First-principles data

diffusion of the interstitial F along the coincidence interface of tetragonal MoSi2(110) with Ta-terminated WC-type TaN(0001), matched at 4:9 surface cells, rotated by 0.1°, TaN strained by 2.8% and 2.5%; PBEsol (remark: the same calculation in r2SCAN missed its lab check; an idealized interface); defect formation energy at the boundary minus that of the same defect in bulk MoSi2: -3.83 eV
diffusion of the pair of substitutional Ta and a vacancy on Si sites along the coincidence interface of tetragonal MoSi2(110) with Ti-terminated TiN(111), matched at 4:9 surface cells, rotated by 0.1°, TiN strained by 0.9% and 0.6%; r2SCAN (remark: this method missed its lab check; an idealized interface; may be too low, as the bulk's cell is small); defect formation energy at the boundary minus that of the same defect in bulk MoSi2: -1.38 eV